Simulation summary

Hf₄Zr₄C₇N in Cm, neutral v(Hf) center (site 3 of 4), 48-atom cell
functional: DFT (r2SCAN)
mean outward displacement of first-shell atoms from the defect site: 0.133 Å
largest host-atom relaxation distance: 0.138 Å

Ca₂BN₂F in Pnma, Ni(B) center, 1 in 8
functional: r²SCAN+rVV10
remark: doubtful
calculated largest energy gap near the Fermi level: 1.760 eV

Mn2Fe5Al in I4/mmm
functional: MACE-MPA-0 (machine-learned potential)
stiffness matrix element C44: 136.0 GPa
ν (Hill average): 0.282
isotropic aggregate VP: 5.613 km s⁻¹
vt (polycrystal): 3.091 km s⁻¹
Debye temperature ΘD from the average sound velocity: 454.7 K

Li₆NCl₃ (11-20) surface in P-3m1, 5.4 Å film
functional: hybrid DFT (HSE06)
surface energy γ: 0.4 J m⁻²

Sc4TiO4Se4 in C2/m
functional: MACE-MPA-0 (machine-learned potential)
remark: without LO-TO splitting
maximum zone-center phonon frequency (no LO-TO splitting): 546 cm^-1

In₅Ga₃Se₄S₄ in P1
functional: DFT (LDA)
calculated largest energy gap near the Fermi level: 0.572 eV
calculated HOMO-LUMO gap: 0.572 eV

BaMgCuAs₂ (100) surface in I-4m2, 4.2 Å film
functional: DFT-PBEsol
near-Fermi-level density of states (DOS, window half-width ≈ 0.2 eV): 0.693 states/eV per atom

MgZr₃Pt₂PdAl₂ in Cm
functional: r²SCAN+SOC
near-Fermi-level density of states (DOS, window half-width ≈ 0.4 eV): 0.522 states/eV per atom